| compound | space group | case | theory | remark | result | experimental value |
|---|---|---|---|---|---|---|
| Pd8W | I4/mmm | - | mBEEF | - | DOS within ~0.4 eV of EF 0.782 states/eV per atom | - |
| Pb7S3Se4 | Cm | neutral interstitial Pb, 42-atom host supercell, chemical potentials taken from the elemental phases | r²SCAN | - | formation enthalpy 2.78 eV | - |
| ordered SrMg0.5Zn0.5 | - | (110) film, ~8 Å thick, outermost Mg replaced by Ga | HSE | - | theoretical band gap 0.00 eV | - |
| CoMg | Fd-3m | neutral vacant Co site (site 1 of 2), 24 atoms per supercell | r2SCAN+rVV10 | - | DOS within ~0.4 eV of EF 0.620 states/eV per atom; electron spin polarization in an energy window around EF -45.23 %; total spin magnetic moment of the cell 18.08 Bohr magnetons; highest spin moment of any atom 1.892 Bohr magnetons | - |
| (001) AlBiO3 surface | Pcca | 9.8 Å slab | r²SCAN | - | ionization energy 5.56 eV | - |
| β-magnesium molybdate | C2/m | - | LDA | doubtful: it includes the strain energy of another functional's geometry | ΔEf -2.42 eV atom⁻¹ | formation enthalpy -1400.4 kJ/mol (monoclinic, 298 K) |
| Nb6Mo2CoNi3Cu4 | Fmm2 | - | r²SCAN | - | ΔEf 0.10 eV atom⁻¹ | - |
| Al8RhNi3 | Pm-3m | - | r²SCAN | - | DOS within ~0.4 eV of EF 0.435 states/eV per atom; ΔE_mix vs. Fm-3m RhAl2 and Fm-3m NiAl2 5.423 meV per atom | - |
| CuAg2AsO4 | P1 | - | GGA-PBEsol | - | VRH shear modulus G 20.51 GPa; E_VRH 56.66 GPa; ν_VRH 0.381 | - |
| RuTi2 | Cmcm | - | GGA-PBEsol | - | DOS within ~0.4 eV of EF 0.791 states/eV per atom | - |
| Al4Cu2CoRu | P4mm | Cd-on-Al substitution (next to 6 Al, 4 Co and 4 Cu), 1 out of 16 | GGA-PBEsol | - | substitution energy 1.49 eV | - |
| AgCu2PSe4 | I-42m | (100) surface, 11.4 Å film | GGA-PBEsol | - | theoretical smallest valence-to-conduction band gap at the same k-point 0.943 eV | - |
| Zr2N2O | I4/mmm | - | GAM | - | direction-averaged optical dielectric constant 5.825; directionally averaged long-wavelength refractive index 2.414; birefringence Δn (ne − no) -0.446 | - |
| ordered Zr4PtIn1.5Ga1.5 | I4/mmm | - | r2SCAN+D3(BJ)+SOC | doubtful: the cells may differ in a second way, such as a distortion that only some of them made, so their differences needn't come from the stated change | DOS within ~0.4 eV of EF 0.637 states/eV per atom | - |
| (100) Ce2LiO3H surface | Immm | 6.9 Å slab | BEEF-vdW | doubtful: it includes the strain energy of another functional's geometry | surface energy σ 1.03 J m-2 | - |
| (010) Ni3Pd surface | C2/m | 5.2 Å slab | HSE | doubtful: it includes the strain energy of another functional's geometry | surface energy σ 1.73 J m-2 | - |
| Bi3Ba | Pm-3m | Si-on-Bi substitution, 1 out of 24 | r²SCAN | doubtful: the cell's symmetry or starting geometry may have kept it from a lower structure | substitution energy 1.60 eV | - |
| CoCrNb2 | P4/mmm | - | BEEF-vdW | - | DOS within ~0.4 eV of EF 1.028 states/eV per atom | - |
| (110) MoTa3Si2 surface | Fmm2 | 8.7 Å slab | r²SCAN | - | mean nearest-neighbour distance 2.566 Å; film thickness measured between the outermost atomic centers 7.166 Å; min. internuclear distance 2.504 Å | - |
| In2RaP2 | P6_3/mmc | - | HSE | - | theoretical largest gap near EF 0.467 eV; theoretical ε(lowest unoccupied) − ε(highest occupied) 0.467 eV | - |
| SnHf2S2Se4 | P3m1 | P-on-Se substitution (site 2 of 4), 1 out of 16 | HSE06+D3(BJ) | - | theoretical largest gap near EF 0.809 eV; theoretical ε(lowest unoccupied) − ε(highest occupied) 0.000 eV | - |
| Ag3NaK2C6N6 | P-31m | - | SG4 | - | theoretical largest gap near EF 2.479 eV; theoretical ε(lowest unoccupied) − ε(highest occupied) 2.479 eV | - |
| (110) Pd3VTi4 surface | P4/mmm | 4.1 Å slab | GGA-PBEsol | - | workfunction 4.05 eV | - |
| ordered Ta1.5Nb0.5O5 | Pm | - | GGA-PBEsol | - | ΔEf -2.78 eV atom⁻¹ | - |